Calculated properties

| Compound | Space group | System | Functional | Remark | Result |
|---|---|---|---|---|---|
| Ca3Ga2P4 | Pnnm | - | r2SCAN | without LO-TO splitting | highest zone-center phonon 368 cm⁻¹ |
| YCoGe | Pnma | - | r2SCAN | - | rms displacement at 298 K (Ge, a) 0.072 Å; rms displacement at 298 K (Ge, b) 0.066 Å; rms displacement at 298 K (Ge, c) 0.080 Å |
| AgSbS | Pnma, no. 62 | - | r2SCAN+rVV10 | - | nearest neighbours (Sb–S) 2.43 Å; nearest neighbours (Ag–S) 2.53 Å |
| KAuSe | Cmcm, no. 63 | holes | r2SCAN + SOC | - | Seebeck coefficient at 300 K (doping 1e+18 per cm³) 496 μV/K; Seebeck coefficient at 300 K (doping 1e+19 per cm³) 302 μV/K; Seebeck coefficient at 300 K (doping 1e+20 per cm³) 137 μV/K; Seebeck coefficient at 300 K (doping 1e+21 per cm³) 74 μV/K |
| RbCaAs | P4/nmm, no. 129 | temperature: 300 K | r2SCAN+rVV10 | - | cubic forces at classical thermal displacements percent of harmonic 19; four phonon percent of heat carrying phonons scattering 16; tunnelling percent of conductivity 4 |
| Sr$_{3}$Ga$_{3}$Ge$_{2}$NbO$_{14}$ | P321, no. 150 | CB electrons | HSE06 + SOC | - | Seebeck coefficient at 600 K (doping 1e+18 per cm³) -611 μV/K; Seebeck coefficient at 600 K (doping 1e+19 per cm³) -414 μV/K; Seebeck coefficient at 600 K (doping 1e+20 per cm³) -230 μV/K; Seebeck coefficient at 600 K (doping 1e+21 per cm³) -84 μV/K |
| HfAl$_{4}$C$_{4}$ | P-3m1, no. 164 | temperature: 600 K | r2SCAN | metallic, and in good metals electrons carry most of the heat; by r2SCAN, their part is 6.7 W/(m K) at 300 K; the lattice part leaves out scattering by electrons, so may be too high | lattice thermal conductivity (a) 10 W/(m K); lattice thermal conductivity (b) 10 W/(m K); lattice thermal conductivity (c) 2.8 W/(m K) |
| MnCo$_{5}$Al$_{4}$ | P4/mmm, no. 123 | - | PBEsol | - | phonon-limited resistivity at 300 K 12.0 μΩ cm |